formula & space group & case & theory & remark & ΔHf [eV per atom] & experimental value \\
\hline
trigonal Cs₂YScTe₄ & P3̄m1, No. 164 & - & DFT-HSE06 & - & -1.53 & - \\
Mg2SnTe4 & I-42m & - & PET-MAD-S 1.6+D3(BJ) (machine-learned potential) & - & -0.65 & - \\
tetragonal Ti₄NiAg & P4/mmm, No. 123 & - & DFT (LDA) & doubtful: it includes the strain energy of another functional's geometry & -0.19 & - \\
rhombohedral Ni₂Cu₄Al & R3m, No. 160 & - & DFT-PBEsol & - & -0.04 & - \\
orthorhombic Li₄FeAs₂ & Immm, No. 71 & - & DFT (LDA) & - & -0.17 & - \\
orthorhombic HfSiCSn & Pmm2, No. 25 & - & DFT (LDA) & doubtful: it includes the strain energy of another functional's geometry & 0.58 & - \\
tetragonal FeNi₄Ga₃ & P4/mmm, No. 123 & - & DFT-PBEsol & - & -0.30 & - \\
Sc2Zr3Co2 & C2/m & - & DFT-r2SCAN & - & -0.16 & - \\
epsilon-Ag₃Sn & - & - & optB88-vdW & - & 0.01 & formation enthalpy = -16.7 kJ/mol, or -0.0433 eV/atom (ε, 298 K, nominal composition Ag0.744Sn0.256, tin solution calorimetry) \\
trigonal Sc₂TiC₃ & P3̄m1, No. 164 & - & TM & doubtful: it includes the strain energy of another functional's geometry & -0.47 & - \\
NaBaHgSb & F-43m & - & RPA@r2SCAN & - & -0.78 & - \\
tetragonal V₂Al & I4/mmm, No. 139 & - & DFT-PBEsol & - & -0.18 & - \\
MnFe4Pt3 & Pmm2 & - & MACE-MPA-0 (machine-learned potential) & not the ground state & -0.13 & - \\
trigonal PbMnCdF₆ & P312, No. 149 & - & rSCAN & doubtful: it includes the strain energy of another functional's geometry & -2.65 & - \\
tetragonal BaCrS₂ & P4/nmm, No. 129 & - & DFT-PBEsol & - & -1.32 & - \\
AlBiO3 & C2/m & - & WC & - & -2.21 & - \\
monoclinic Ta₂Mo₅ & C2/m, No. 12 & - & optB88-vdW & doubtful: it includes the strain energy of another functional's geometry & -0.14 & - \\
hexagonal Hf₂N₂Se & P6₃/mmc, No. 194 & - & optB86b-vdW & - & -1.84 & - \\
orthorhombic V₂Pd & Cmcm, No. 63 & - & DFT-PBEsol & - & -0.13 & - \\
orthorhombic MgSn₂ZnO₄ & Imm2, No. 44 & - & SevenNet-l3i5+D3(BJ) (machine-learned potential) & - & -1.51 & - \\
orthorhombic Mn₂Mg₅Ga & Pbam, No. 55 & - & DFT-r2SCAN & - & 0.01 & - \\
rhombohedral CdPbCl₆ & R3̄, No. 148 & - & DFT-HSE06 & - & -0.80 & - \\
In2Ga2SeTe3 & R3m & - & DFT-r2SCAN & - & -0.33 & - \\
tetragonal Sr₂NiO₃I & P4/nmm, No. 129 & - & DFT-PBEsol & - & -1.96 & - \\
hexagonal Y₃Au₂Cd₃ & P6̄2m, No. 189 & - & DFT (LDA) & doubtful: it includes the strain energy of another functional's geometry & -0.63 & - \\
rhombohedral Y₂SiSe & R3̄m, No. 166 & - & TM & - & -1.41 & - \\
tetragonal La₂Ru₃CoGa₄ & P4̄m2, No. 115 & - & DFT-PBEsol & - & -0.40 & - \\
MnCoCl3I & P1 & - & DFT-PBEsol & not the ground state & -0.63 & - \\
CuInNiSn2 & P3m1 & - & DFT (LDA) & doubtful: it includes the strain energy of another functional's geometry & -0.01 & - \\
tetragonal SmNiSi & I4₁md, No. 109 & - & DFT-PBEsol & - & -0.64 & - \\
HfPt2S3Se3 & P3m1 & - & DFT (LDA) & doubtful: it includes the strain energy of another functional's geometry & -0.76 & - \\
HfZr3Pb2As2 & P-3m1 & P-3m1 order with 0% unlike pairs & mBEEF & doubtful: it includes the strain energy of another functional's geometry & -0.73 & - \\